| crystal | system | method | remark | forward intrinsic coercive field (maximum-slope estimate from the switching path) [MV/cm] | intrinsic coercive field from max. dE/dP along the path, backward switching [MV/cm] |
|---|---|---|---|---|---|
| Ge-substituted Pca2₁ Hf0.25Zr0.75O2, 3.12% of cation sites | fully relaxed at zero stress, one Zr24Hf7GeO64 special quasirandom structure, uniform switching path that exchanges the polar and spacer layers | r2SCAN | the same calculation in r2SCAN+rVV10 missed its lab check; another path to the same state is lower; real films switch at far lower fields | 11.0 | 11.2 |
| cation–anion codoped Pca2₁ Hf0.5Zr0.5O2 (Sc on 3.12% of cation sites, H on 1.56% of anion sites) | fully relaxed at zero stress, one Zr16Hf15ScO63H special quasirandom structure, uniform switching path that exchanges the polar and spacer layers | PBEsol | the same calculation in r2SCAN+rVV10 missed its lab check; another path to the same state is lower; real films switch at far lower fields | 17.4 | 16.3 |
| wurtzite-type AlN with zinc substituted on 16.7% and silicon on 16.7% of the cation sites | -3% biaxially strained (0001) film, disorder represented by a single Al32Zn8Si8N48 SQS, concerted polarization flip through the flat-layered hexagonal structure | LDA | the same calculation in r2SCAN+rVV10 missed its lab check; real films switch at far lower fields | 60.1 | 62.1 |
| Ge,Sn-codoped polar orthorhombic ZrO2 (Pca2₁) with 3.12% Ge and 3.12% Sn on the cation sites | zero stress, one Zr30GeSnO64 SQS supercell, coherent switching, oxygen moving across the cation planes, Pbcm pathway | r2SCAN | the same calculation in r2SCAN+rVV10 missed its lab check; real films switch at far lower fields | 15.7 | 15.6 |